HfOS (space group P2_13), biaxially strained by +1.5% in the (001) plane, cell otherwise fixed | PBE0@PBE | calculated band gap 4.77 eV
double perovskite Ba2NiMoO6 (space group Fm-3m) | vdW-DF-cx (remark: not the ground state) | calculated band gap 0.73 eV